Calculated properties

At the transition-state theory on HSE06-D3(BJ)//r²SCAN+rVV10 level, the reaction O-H* + Hf(MeCp)2Me(OMe) → O-Hf(MeCp)2(OMe)* + CH4 (Hf(MeCp)2Me(OMe) = methoxo(methyl)bis(methylcyclopentadienyl)hafnium) on beta-Si3N4 (0001) with 6.0 OH and 6.0 NH groups per nm² (1.50 nm² cell, gas at 10 Pa) (remark: r2SCAN+rVV10 missed its lab check on sticking probabilities; a lower path may exist; the slab has a lower form; with estimated vibrations) shows an activation energy for reaction out of the adsorbed state from the Arrhenius equation at 250 °C of 0.84 eV, a log10 of the rate constant from the adsorbed state in s⁻¹ at 250 °C of 6.0, a log10 of the backward rate constant (s⁻¹) at 250 °C of -9.7 and a lg of the reactive collision probability at the surface at 250 °C of -3.2.

According to transition-state theory on optB88-vdW//r²SCAN+rVV10, the reaction OH* + BuPO3H2 → O2P(OH)Bu* + H2O (BuPO3H2 = butylphosphonic acid) on amorphous SiO2 with 4.1×10¹⁴ OH/cm² (1.45 nm² cell, gas at 10 Pa) (remark: r2SCAN+rVV10 missed its lab check on sticking probabilities; one patch of a glass that a learned potential made; the slab has a lower form) has an activation energy for reaction out of the adsorbed state from the Arrhenius equation at 250 °C of 1.03 eV, a log10 of the rate constant from the adsorbed state in s⁻¹ at 250 °C of 2.1, a log10 of the backward rate constant (s⁻¹) at 250 °C of 4.4 and a lg of the reactive collision probability at the surface at 250 °C of -2.6.